Simulation summary

At the scalar-relativistic PBE0 level, an isolated pair of neutral Ar and Cu atoms (lowest electronic state found, relative to the separate atoms) (remark: not checked against measurements) shows an interatomic potential energy U(r) at r = 0.2 Å of 9818.8 eV, an interatomic potential energy U(r) at r = 0.25 Å of 6096.6 eV, an interatomic potential energy U(r) at r = 0.3 Å of 3924.5 eV, an interatomic potential energy U(r) at r = 0.35 Å of 2634.7 eV, an interatomic potential energy U(r) at r = 0.4 Å of 1847.7 eV and an interatomic potential energy U(r) at r = 0.45 Å of 1347.1 eV.

According to DD-PBE0 on HSE06 geometries, substitutional O on the C site neighboring a vacancy on the C sublattice in 4H-SiC (4H polytype, charge +1, spin 1/2, on the hexagonal site of C and the quasi-cubic site of C, about Cs symmetry, nucleus: Si with 3 C at 1.87 to 1.91 Å and 1 Si at 2.62 Å, with the most spin, mean of 2 alike) has a spin-up minus spin-down electron count in the atom's Voronoi cell of 0.221 electrons.

At the r²SCAN with half a core hole level, the O atom (of those within 4 Å) whose 1s level changes most at an O vacancy (charge +2) in amorphous InGaZnO₄ (a-InGaZnO₄) (remark: such values missed their lab check; a learned potential made the glass; some sites include a lasting rearrangement of the glass) shows an O K-edge XAS onset shift vs. the same atom without the defect (mean of the 3 sites with 2 Ga and 2 Zn nearest neighbors) of -0.41 eV, an O K-edge XAS onset shift vs. the same atom without the defect (mean of the 4 sites with 2 In and 1 Ga nearest neighbors) of -0.51 eV, a shift of the onset of the O K-edge absorption (relative to the same atom without the defect, mean over the 9 sites where it's bonded to 2 In, 1 Ga and 1 Zn) of -0.05 eV, an O K-edge XAS onset shift vs. the same atom without the defect (mean of the 6 sites with 3 In and 1 Ga nearest neighbors) of -0.01 eV, an O K-edge XAS onset shift vs. the same atom without the defect (mean of the 4 sites with 3 In and 1 Zn nearest neighbors) of -0.36 eV and an O K-edge XAS onset shift vs. the same atom without the defect (mean of the 6 sites with 1 In and 2 Ga nearest neighbors) of 0.10 eV.

At the RPBE//rev-vdW-DF2 level, adsorbed H₂O on Rh(111) with preadsorbed Cl at 7.0 atoms/nm² (surface cell area 1.01 nm²) (remark: the same calculation in rev-vdW-DF2 missed its lab check on clean surfaces) shows an adsorption energy, with more negative values meaning stronger binding of -0.08 eV and an adsorption energy penalty vs. the clean surface (positive = weaker binding) of 0.00 eV.